First-principles data

## ScPd2Ga in P63/mmc, (11-20) surface, 10.6 Å film
BEEF-vdW results
remark: doubtful: it includes the strain energy of another functional's geometry
surface energy: 1.25 J/m^2

## CoAl12 in Im-3, (001) surface, 3.7 Å thick
EAM (force field) results
surface energy: 1.33 J/m^2

## CaNi2SiAs in I4mm, (100) surface, 7.9 Å thick
PET-OMat-S (machine-learned potential) results
surface energy: 1.09 J/m^2

## ZrRuIrAl in F-43m, (110) surface, 6.6 Å film
DFT (LDA) results
remark: doubtful: it includes the strain energy of another functional's geometry
surface energy: 2.59 J/m^2

## ytterbium trialuminide (YbAl3) in Pm-3m, (311) surface, 7.6 Å thick
PET-OMat-S (machine-learned potential) results
surface energy: 1.31 J/m^2

## Sc3CP in Cmcm, (110) surface, 13.3 Å thick
DFT-PBEsol results
surface energy: 1.87 J/m^2

## PdAuNiSn2 in P3m1, (11-20) surface, 8.7 Å film
MACE-MPA-0 (machine-learned potential) results
surface energy: 0.75 J/m^2

## Mg3Sc4Rh in P4/mmm, (110) surface, 4.6 Å thick
DFT-r2SCAN results
surface energy: 1.13 J/m^2

## Ti2Ir3Sn2 in R3m, (11-20) surface, 4.4 Å thick
optB88-vdW results
remark: doubtful: it includes the strain energy of another functional's geometry
surface energy: 1.39 J/m^2

## IrRhZn4Si2 in P-6m2, (11-20) surface, 6.0 Å thick
HISS results
remark: doubtful: it includes the strain energy of another functional's geometry
surface energy: 1.67 J/m^2

## Pt2Ag3 in R-3m, (10-11) surface, 9.6 Å thick
r²SCAN+SOC results
remark: doubtful: it includes the strain energy of another functional's geometry
surface energy: 1.44 J/m^2

## ordered Ta1.5Nb1.5Pt in R32, (10-10) surface, 10.5 Å thick
r²SCAN+SOC results
remark: doubtful: it includes the strain energy of another functional's geometry
surface energy: 2.70 J/m^2

## ZrMoSi in Pnma, (100) surface, 6.9 Å thick
DFT-PBEsol results
surface energy: 3.11 J/m^2

## YGaSe2 in R-3m, (11-20) surface, 10.1 Å thick
BEEF-vdW results
remark: doubtful: it includes the strain energy of another functional's geometry
surface energy: 0.66 J/m^2

## CaY4Rh5 in P4/mmm, (110) surface, 4.8 Å thick
DFT-PBEsol results
surface energy: 1.25 J/m^2

## ordered In0.5Al0.5Sb in R3m, (11-20) surface, 4.5 Å thick
PET-OMat-S+D3(BJ) (machine-learned potential) results
surface energy: 0.54 J/m^2